Rb2MnHCl6 (I4/mmm)
functional: r2SCAN+U+rVV10
effective mass of electrons in the (001) plane: 1.3 mₑ

silver bismuth disulfide (R-3m)
functional: r2SCAN meta-GGA
effective mass of electrons in the (001) plane: 0.19 mₑ
c-axis electron effective mass: 2.1 mₑ

CsNaFe9(PO4)6F2 (P-1)
functional: r2SCAN+U
conduction-band effective mass at 16° from [01−1]: 8.3 mₑ
conduction-band effective mass at 13° from [1−1−1]: 9.3 mₑ
conduction-band effective mass at 8° from [110]: 11 mₑ

SrTiSiO5 (C2/c)
functional: r2SCAN meta-GGA
c-axis electron effective mass: 0.80 mₑ
electron effective mass along b: 16 mₑ
electron effective mass perpendicular to the bc plane: 28 mₑ

C5H7NO3 (Fdd2)
functional: r2SCAN+rVV10
c-axis electron effective mass: 12 mₑ
effective electron mass in the a direction: 13 mₑ
electron effective mass along b: 27 mₑ

Ba4YFe3O12 (P-1)
functional: r2SCAN+U
effective electron mass in the a direction: 0.85 mₑ
c-axis electron effective mass: 3.6 mₑ

Mg14ZnVO16 (Pmmm)
functional: r2SCAN+U
c-axis electron effective mass: 0.36 mₑ
effective electron mass in the a direction: 0.40 mₑ
electron effective mass along b: 0.41 mₑ

C13H19NO3 (P21)
functional: r2SCAN+rVV10
effective electron mass in the a direction: 1.2 mₑ
electron effective mass along b: 1.7 mₑ

C9H11O3N (P1)
functional: r2SCAN+rVV10
electron eff. mass (30° off the (100) normal): 1.8 mₑ
conduction-band effective mass at 3° from [11−1]: 2.3 mₑ
conduction-band effective mass at 11° from [111]: 11 mₑ

InCrSn2Cl8 (P-1)
functional: r2SCAN+U+rVV10
conduction-band effective mass at 7° from [10−1]: 1.3 mₑ
electron effective mass at 5° from the normal to the ac plane: 7.9 mₑ
conduction-band effective mass at 10° from [101]: 11 mₑ

Ba5As2O2 (Ima2)
functional: r2SCAN+rVV10
effective electron mass in the a direction: 0.25 mₑ
c-axis electron effective mass: 0.45 mₑ
electron effective mass along b: 0.49 mₑ

Cs2HfBi2 (Ibam)
functional: r2SCAN+rVV10
c-axis electron effective mass: 1.0 mₑ
effective electron mass in the a direction: 3.6 mₑ
electron effective mass along b: 26 mₑ

PbZnBP2O9 (P-1)
functional: r2SCAN meta-GGA
electron effective mass me* at 7° from a: 11 mₑ
effective electron mass at 4° to the ab-plane normal: 33 mₑ
electron effective mass at 7° from the b axis: 44 mₑ

C11H12O5 (Cc)
functional: r2SCAN+rVV10
electron effective mass along b: 8.8 mₑ
electron eff. mass (18° off the (100) normal): 10 mₑ
electron effective mass in a direction tilted 18 degrees from the c axis: 25 mₑ

Co(BrO4)2·6H2O (P-3m1)
functional: r2SCAN+rVV10
effective mass of electrons in the (001) plane: 0.83 mₑ
c-axis electron effective mass: 0.87 mₑ

AgPdPtF6 (P42nm)
functional: r2SCAN meta-GGA
effective mass of electrons in the (001) plane: 1.3 mₑ
c-axis electron effective mass: 3.5 mₑ

Rb2AgNbO4 (I-4)
functional: r2SCAN meta-GGA
effective mass of electrons in the (001) plane: 0.70 mₑ
c-axis electron effective mass: 0.74 mₑ

KTlGeO4 (P21/m)
functional: r2SCAN meta-GGA
effective electron mass in the a direction: 0.35 mₑ
electron effective mass along b: 0.35 mₑ
effective electron mass along c*: 0.77 mₑ

Cs3W2NCl10 (I4/mmm)
functional: r2SCAN+U+rVV10
effective mass of electrons in the (001) plane: 1.6 mₑ

Mg2Ga2Te2S3 (P-3m1)
functional: r2SCAN+rVV10
effective mass of electrons in the (001) plane: 0.27 mₑ
c-axis electron effective mass: 0.50 mₑ

CoV5(PO4)6 (P1)
functional: r2SCAN+U
electron effective mass at 15° from the b axis: 36 mₑ

Rb2FeGeF6 (Immm)
functional: r2SCAN+U
effective electron mass in the a direction: 7.6 mₑ
electron effective mass along b: 7.8 mₑ
c-axis electron effective mass: 8.6 mₑ

KFe2Br8 (C2/m)
functional: r2SCAN+U+rVV10
conduction-band effective mass at 27° from [101]: 4.2 mₑ
conduction-band effective mass at 9° from [10−1]: 48 mₑ

RbEuCl3 (R3c)
functional: r2SCAN+rVV10
effective mass of electrons in the (001) plane: 0.45 mₑ
c-axis electron effective mass: 0.49 mₑ

Ba2LaMoO6 (C2/m)
functional: r2SCAN+U
electron eff. mass (2° off the (100) normal): 0.77 mₑ
electron effective mass in a direction tilted 2 degrees from the c axis: 1.5 mₑ
electron effective mass along b: 1.5 mₑ

K2MnGeSe4 (I-42m)
functional: r2SCAN+rVV10
effective mass of electrons in the (001) plane: 0.67 mₑ
c-axis electron effective mass: 0.83 mₑ

NaSrB5O9 (P21/c)
functional: r2SCAN meta-GGA
electron effective mass in a direction tilted 5 degrees from the c axis: 0.53 mₑ
electron effective mass along b: 0.63 mₑ
electron eff. mass (5° off the (100) normal): 0.83 mₑ

YOS (Cmce)
functional: r2SCAN meta-GGA
c-axis electron effective mass: 0.38 mₑ
electron effective mass along b: 0.38 mₑ
effective electron mass in the a direction: 25 mₑ

Rb3LaPu2Te6 (C2/m)
functional: r2SCAN+rVV10
effective electron mass in the a direction: 16 mₑ
electron effective mass along b: 24 mₑ

RbCuVCl6 (C2)
functional: r2SCAN+U+rVV10
me* along [101]: 7.6 mₑ
electron effective mass along b: 10 mₑ
conduction-band effective mass at 5° from [10−1]: 26 mₑ

C8H14N4O (P-1)
functional: r2SCAN+rVV10
conduction-band effective mass at 18° from [1−10]: 3.4 mₑ
conduction-band effective mass at 15° from [101]: 4.8 mₑ

gamma-TCP
functional: r2SCAN meta-GGA
effective mass of electrons in the (001) plane: 1.9 mₑ
c-axis electron effective mass: 1.4 mₑ